Formula  System  Functional  Remark  Result
amorphous In-Ga-Zn-O (In:Ga:Zn = 2:3:1)  O atom (bonded to 2 In and 2 Zn; 3.50 Å from the defect) at an O vacancy holding one H (charge -1; as H on metal; the missing O was bonded to 2 In, 1 Ga and 1 Zn; nearest metals In at 1.5 Å, In at 1.8 Å, In at 2.6 Å, In at 2.8 Å and Ga at 3.4 Å)  LAK on r2SCAN geometries  such values missed their lab check; a learned potential made the glass; metals trap two of the electrons, and in HSE06 such forms are almost never as stable as charge +1; the sign means little, as η is near 1  ¹⁷O quadrupolar coupling constant C_Q 1.19 MHz
amorphous In-Ga-Zn-O (In:Ga:Zn = 10:1:1)  O atom (bonded to 3 In at 2.06 to 2.10 Å), quenched, defect-free, sample ID 1  r²SCAN  such values missed their lab check; a learned potential made the glass  ¹⁷O quadrupolar coupling constant C_Q 5.62 MHz; electric-field-gradient (EFG) asymmetry η 0.44
amorphous InGaZnO₄  O atom (bonded to 1 In and 2 Ga at 1.80 to 2.15 Å), quenched, defect-free, sample ID 6  LAK on r2SCAN geometries  such values missed their lab check; a learned potential made the glass  ¹⁷O quadrupolar coupling constant C_Q 4.08 MHz
amorphous In-Ga-Zn-O (In:Ga:Zn = 2:1:1)  O atom (bonded to 1 In, 1 Ga and 1 Zn at 1.85 to 2.03 Å), quenched, defect-free, sample ID 1  r2SCAN with semicore states  such values missed their lab check; a learned potential made the glass  ¹⁷O quadrupolar coupling constant C_Q 5.42 MHz
amorphous In-Ga-Zn-O (In:Ga:Zn = 3:1:2)  O atom (bonded to 2 In and 1 Ga at 1.88 to 2.13 Å), quenched, defect-free, sample ID 7  LAK on r2SCAN geometries  such values missed their lab check; a learned potential made the glass  ¹⁷O quadrupolar coupling constant C_Q 3.02 MHz
amorphous In-Ga-Zn-O (In:Ga:Zn = 1:1:4)  O atom (bonded to 2 Ga and 1 Zn; 2.77 Å from the defect) at an O vacancy holding one H (charge -1; as H on metal; the missing O was bonded to 1 In, 1 Ga and 2 Zn; nearest metals Zn at 1.6 Å, In at 1.6 Å, Zn at 2.1 Å, Zn at 2.4 Å and Ga at 2.9 Å)  LAK on r2SCAN geometries  such values missed their lab check; a learned potential made the glass; it may ionize in a larger cell; metals trap two of the electrons, and in HSE06 such forms are almost never as stable as charge +1  ¹⁷O quadrupolar coupling constant C_Q 4.68 MHz
amorphous In-Ga-Zn-O (In:Ga:Zn = 1:3:6)  O atom (bonded to 3 Ga; 3.74 Å from the defect) at an O vacancy holding one H (charge +1; as H on metal; the missing O was bonded to 1 Ga and 3 Zn; nearest metals Zn at 1.7 Å, Zn at 1.9 Å, Zn at 2.2 Å, Ga at 2.9 Å and Zn at 2.9 Å)  r²SCAN  such values missed their lab check; a learned potential made the glass  ¹⁷O quadrupolar coupling constant C_Q 5.79 MHz; electric-field-gradient (EFG) asymmetry η 0.30
amorphous In-Ga-Zn oxide (In:Ga:Zn = 1:2:1)  O atom (bonded to 1 In, 2 Ga and 1 Zn at 1.91 to 2.14 Å), defect-free, quenched sample 4  LAK on r2SCAN geometries  such values missed their lab check; a learned potential made the glass  ¹⁷O quadrupolar coupling constant C_Q -2.65 MHz
amorphous indium gallium oxide with an atomic In:Ga ratio of 1:1  O atom (bonded to 1 In and 2 Ga; 3.17 Å from the defect) at an O vacancy (charge +2; the missing O was bonded to 1 In and 2 Ga; nearest metals Ga at 1.9 Å, In at 2.5 Å, Ga at 2.7 Å, In at 3.4 Å and Ga at 3.5 Å)  LAK on r2SCAN geometries  such values missed their lab check; a learned potential made the glass; includes a lasting rearrangement of the glass  ¹⁷O quadrupolar coupling constant C_Q 4.35 MHz
amorphous In-Ga-Zn oxide (In:Ga:Zn = 2:1:3)  O atom (bonded to 4 In at 2.09 to 2.52 Å), defect-free, quenched sample 1  LAK on r2SCAN geometries  such values missed their lab check; a learned potential made the glass  ¹⁷O quadrupolar coupling constant C_Q 1.57 MHz
amorphous In-Ga-Zn oxide (In:Ga:Zn = 1:1:2)  O atom (bonded to 2 Ga and 1 Zn at 1.89 to 2.03 Å), defect-free, quenched sample 5  LAK on r2SCAN geometries  such values missed their lab check; a learned potential made the glass  ¹⁷O quadrupolar coupling constant C_Q 4.56 MHz
amorphous In-Ga oxide (In:Ga = 1:2)  O atom (bonded to 1 In and 2 Ga; to 2 In and 1 Ga without the defect; 2.06 Å from the defect) at an O vacancy (charge 0; the missing O was bonded to 2 In and 2 Ga; nearest metals Ga at 1.8 Å, In at 1.8 Å, Ga at 2.2 Å, In at 2.8 Å and Ga at 3.5 Å)  r²SCAN  such values missed their lab check; a learned potential made the glass; includes a lasting rearrangement of the glass  ¹⁷O quadrupolar coupling constant C_Q 4.53 MHz; electric-field-gradient (EFG) asymmetry η 0.34
amorphous gallium zinc oxide with an atomic Ga:Zn ratio of 1:5  O atom (bonded to 4 Zn; 2.89 Å from the defect) at interstitial H (charge -1; as H on metal; nearest metals Zn at 1.6 Å, Zn at 2.7 Å, Zn at 2.8 Å, Zn at 3.0 Å and Zn at 3.2 Å)  r²SCAN  such values missed their lab check; a learned potential made the glass; usually not the lowest form at this charge; includes a lasting rearrangement of the glass  ¹⁷O quadrupolar coupling constant C_Q 2.75 MHz; electric-field-gradient (EFG) asymmetry η 0.72
amorphous indium gallium oxide with an atomic In:Ga ratio of 3:1  O atom (bonded to 4 In; 3.51 Å from the defect) at an O vacancy (charge +2; the missing O was bonded to 3 In; nearest metals In at 2.2 Å, In at 2.3 Å, In at 2.3 Å, In at 3.6 Å and In at 3.6 Å)  r²SCAN  such values missed their lab check; a learned potential made the glass  ¹⁷O quadrupolar coupling constant C_Q 1.48 MHz; electric-field-gradient (EFG) asymmetry η 0.41
amorphous In-Ga-Zn-O (In:Ga:Zn = 4:2:3)  O atom (bonded to 2 In and 2 Zn; 3.82 Å from the defect) at interstitial H (charge +1; as a hydroxyl; nearest metals Zn at 2.4 Å, Zn at 2.5 Å, Ga at 2.6 Å, In at 2.7 Å and In at 2.8 Å)  LAK on r2SCAN geometries  such values missed their lab check; a learned potential made the glass  ¹⁷O quadrupolar coupling constant C_Q 2.78 MHz
amorphous In-Ga-Zn oxide (In:Ga:Zn = 2:2:1)  O atom (bonded to 1 Ga and 2 Zn at 1.84 to 1.92 Å), defect-free, quenched sample 8  HSE06 on r2SCAN geometries  such values missed their lab check; a learned potential made the glass  ¹⁷O quadrupolar coupling constant C_Q 4.82 MHz
amorphous Ga-Zn oxide (Ga:Zn = 2:1)  O atom (bonded to 1 Ga and 2 Zn; 3.32 Å from the defect) at an O vacancy (charge 0; the missing O was bonded to 2 Ga and 1 Zn; nearest metals Ga at 1.5 Å, Ga at 1.7 Å, Zn at 2.2 Å, Ga at 3.2 Å and Ga at 3.3 Å)  HSE06 on r2SCAN geometries  such values missed their lab check; a learned potential made the glass  ¹⁷O quadrupolar coupling constant C_Q 5.12 MHz
amorphous In-Ga-Zn-O (In:Ga:Zn = 3:2:1)  O atom (bonded to 1 In, 1 Ga and 1 Zn; 3.51 Å from the defect) at interstitial H (charge +1; as a hydroxyl; nearest metals Ga at 2.4 Å, Ga at 2.7 Å, In at 2.8 Å, Ga at 3.1 Å and Ga at 3.4 Å)  HSE06 on r2SCAN geometries  such values missed their lab check; a learned potential made the glass  ¹⁷O quadrupolar coupling constant C_Q 4.03 MHz
amorphous In-Ga-Zn oxide (In:Ga:Zn = 3:1:1)  O atom (bonded to 3 In and 1 Ga; 3.29 Å from the defect) at an O vacancy holding two H (charge +2; as one H on metal and a hydroxyl; the missing O was bonded to 2 In and 2 Zn; nearest metals In at 2.0 Å, Zn at 2.2 Å, In at 2.4 Å, Zn at 2.7 Å and Zn at 3.1 Å)  LAK on r2SCAN geometries  such values missed their lab check; a learned potential made the glass  ¹⁷O quadrupolar coupling constant C_Q -1.19 MHz
amorphous In₂O₃  O atom (bonded to 3 In at 2.06 to 2.18 Å), quenched, defect-free, sample ID 3  r2SCAN with semicore states  such values missed their lab check; a learned potential made the glass  ¹⁷O quadrupolar coupling constant C_Q 2.89 MHz
amorphous Ga-Zn oxide (Ga:Zn = 1:1)  O atom (bonded to 2 Ga and 1 Zn; 3.00 Å from the defect) at an O vacancy (charge 0; the missing O was bonded to 3 Ga; nearest metals Ga at 1.5 Å, Ga at 1.7 Å, Ga at 2.7 Å, Zn at 3.1 Å and Zn at 3.2 Å)  r²SCAN  such values missed their lab check; a learned potential made the glass  ¹⁷O quadrupolar coupling constant C_Q 4.69 MHz; electric-field-gradient (EFG) asymmetry η 0.47